DFT results

Q: What does r2SCAN on HSE06 geometries give for the nitrogen-phosphorus pair (N_{C}–P_{C}) in 4H-SiC (4H polytype, charge +1, spin 1/2, on the hexagonal site of C and the hexagonal site of C, about C1 symmetry, nucleus: C with 4 Si at 1.87 to 1.89 Å, 3.26 Å from the atom with the most spin) (remark: sensitive to the k-mesh; rough, as it's sensitive to the k-mesh; in a test radical the isotropic part was over 25% off the all-electron value)?
A: The isotropic ¹³C hyperfine coupling a is 27.4 MHz and the axial ¹³C hyperfine coupling b (A∥ = a + 2b) is 1.89 MHz.

Q: What does DFT-HSE06 give for a vacancy of C in C (space group Fd-3m) (charge +1, spin 1/2, about C2v symmetry, nucleus: C with 4 C at 1.50 to 1.56 Å, 1.5 Å from the atom with the most spin, mean of 4 alike)?
A: The isotropic ¹³C hyperfine coupling a is -15.7 MHz, the axial ¹³C hyperfine coupling b (A∥ = a + 2b) is 1.25 MHz, the net spin on the atom (in its Voronoi cell) is -0.002 electrons, the net s spin on the atom (in its PAW sphere) is -0.003 electrons and the net p spin on the atom (in its PAW sphere) is -0.009 electrons.